Task: estimate the HSE06 result for a neutral selenium vacancy (VSe) (site 3 of 4) in Cd₅ZnSe₄Te₂ (Cm) (36 atoms per supercell).
Answer: calculated largest energy gap near the Fermi level 1.721 eV and calculated energy separation between the highest filled and lowest empty states 1.721 eV

Task: estimate the HSE06 result for a scandium dopant on a platinum site (ScPt) in half-Heusler TiPtGe (F-43m) (1 in every 8 substituted).
Answer: calculated largest energy gap near the Fermi level 0.674 eV, calculated energy separation between the highest filled and lowest empty states 0.674 eV, total magnetization of the cell 3 μ_B and largest atomic spin magnetic moment 0.642 μ_B

Task: estimate the GW (G₀W₀@PBEsol) result for NaCuClI (P3m1).
Answer: calculated largest energy gap near the Fermi level 2.776 eV and calculated energy separation between the highest filled and lowest empty states 2.776 eV

Task: estimate the r2SCANh result for a neutral calcium vacancy (VCa) in CaMg₂S₃ (Immm) (30 atoms per supercell) (remark: doubtful: the k-mesh, or the interpolation on it, may be too coarse).
Answer: calculated largest energy gap near the Fermi level 4.164 eV, total magnetization of the cell 0.250 μ_B and largest atomic spin magnetic moment 0.039 μ_B